Simulation summary

r2SCAN meta-GGA run on (0 1 0)-oriented BiFe2GdO6 surface [Pmn21, no. 31] finished: ionization potential = 5.60 eV
r2SCAN meta-GGA run on Pb2SiO4 [P21/c], (001) surface finished: ionization potential = 5.27 eV
r2SCAN meta-GGA run on (1 1 1)-oriented AlFeNaO6Pr surface [P21/m, no. 11] (remark: 4f levels left out) finished: ionization potential = 5.48 eV
r2SCAN+rVV10 run on Cs2S [P-3m1], (0001) surface finished: ionization potential = 2.27 eV
r2SCAN meta-GGA run on (0 1 0)-oriented Cs3Se4V surface [Pnma, no. 62] finished: ionization potential = 3.81 eV
r2SCAN+rVV10 run on (0001)-oriented titanium dibromide surface [P63/mmc, no. 194] finished: ionization potential = 4.33 eV
r2SCAN+rVV10 run on (3 1 2)-oriented BiLa2O2 surface [Cmce, no. 64] finished: ionization potential = 3.16 eV
r2SCAN meta-GGA run on (1 0 0)-oriented B2MoO6 surface [C2, no. 5] finished: ionization potential = 8.02 eV
r2SCAN+rVV10 run on (1 0 -1)-oriented oxygen monofluoride surface [C2/c, no. 15] finished: ionization potential = 9.54 eV
r2SCAN meta-GGA run on (10-10)-oriented Cd2O8Pb3 surface [P63mc, no. 186] finished: ionization potential = 6.56 eV
r2SCAN meta-GGA run on (0 1 0)-oriented scandium borate surface [C2/c, no. 15] finished: ionization potential = 7.00 eV
r2SCAN meta-GGA run on CoAl5Te3O18 [C2/m], (311) surface, no spin finished: ionization potential = 6.54 eV
r2SCAN meta-GGA run on (2 1 1)-oriented cubic perovskite barium titanate surface finished: ionization potential = 6.15 eV
r2SCAN+rVV10 run on (3 1 -2)-oriented AsCa2Lu2NaS2Se2 surface [C2/m, no. 12] finished: ionization potential = 4.31 eV
r2SCAN meta-GGA run on (1 0 0)-oriented GaPt2S2Sb surface [P21, no. 4] finished: ionization potential = 5.59 eV
r2SCAN+rVV10 run on (1 1 0)-oriented KP2PdRb surface [Cmcm, no. 63] finished: ionization potential = 1.85 eV